DFT results

Mg3Y3Au2Ga (P-62m), neutral Au-on-Y antisite, 27-atom cell, from the pure elements
functional: mBEEF
remark: doubtful: it includes the strain energy of another functional's geometry
defect formation energy: 1.25 eV

monoclinic SrRh2Bi2 (P2_1/m), (010) facet, 9.5 Å film
functional: WC
electronic density of states near the Fermi level (within about 0.2 eV): 0.747 states/eV per atom

cubic ordered W0.875Mo0.125 (Im-3m), neutral tungsten-on-molybdenum antisite defect, 32-atom cell, Mo-rich
functional: BEEF-vdW
remark: doubtful: it includes the strain energy of another functional's geometry
defect formation energy: 0.02 eV

tetragonal TiVO4 (I4_1md), (110) facet, 11.4 Å film
functional: hybrid DFT (HSE06)
ionization energy: 6.51 eV

trigonal Zr6CO2 (P-31m), (10-10) facet, 4.9 Å film
functional: hybrid DFT (HSE06)
electronic density of states near the Fermi level (within about 0.2 eV): 0.668 states/eV per atom

tetragonal PbB2Se4 (I422), selenium-site phosphorus, 1 in 16
functional: hybrid DFT (HSE06)
calculated largest eigenvalue gap in the neighborhood of the Fermi level: 1.445 eV
calculated occupied-unoccupied gap: 0.461 eV
total spin moment per cell: 1 μB
maximum site-projected spin moment: 0.247 μB

cubic SrIrSi (P2_13), (001) facet, 9.7 Å film
functional: HSEsol
calculated electronic band gap: 0.00 eV

monoclinic GdGa3O6 (C2/m)
functional: SevenNet-0 (machine-learned potential)
remark: doubtful: the cell and its end members may not have kept one structure
energy of mixing ΔE_mix (reference states: Ga2O3 and Gd2O3, both in space group C2/m): 43.50 meV atom⁻¹

Heusler Ni2MnSn (Fm-3m), (110) surface, 8.4 Å film
functional: DFT (PBEsol)
average nearest-neighbor distance ⟨dNN⟩: 2.504 angstrom
film thickness t from the outermost nuclear positions: 6.908 angstrom
smallest interatomic separation: 2.456 angstrom

rhombohedral Co2PtNi3 (R-3m), (0001) facet, 18.5 Å film
functional: DFT (PBEsol)
electronic density of states near the Fermi level (within about 0.2 eV): 1.232 states/eV per atom
near-EF spin polarization: -68.64 %
maximum site-projected spin moment: 1.891 μB

Sn5Te6 (C2/m), (110) surface, 18.6 Å film
functional: DFT (LDA)
electronic density of states near the Fermi level (within about 0.2 eV): 0.569 states/eV per atom

Hf5ZrC4N2 (P3m1), P substituting for C (site 1 of 4), 1 in 16
functional: DFT (r2SCAN)
lattice parameter a: 3.286 angstrom
c: 16.08 angstrom
average bond length at the dopant site (6 nearest neighbors): 2.422 angstrom
change in average atomic volume: 1.765 %